ordered Ga0.25Al0.75As (11-20) surface (space group R3m, No. 160), 10.0 Å slab by LDA → ⟨d_NN⟩ 2.421 Å, film thickness t from the outermost nuclear positions 8.422 Å, shortest interatomic distance d_min 2.401 Å
YScF6 (space group Fm-3m), Ti substituting for Y, 1 in 4 by GGA-PBEsol → energy of substitution 3.71 eV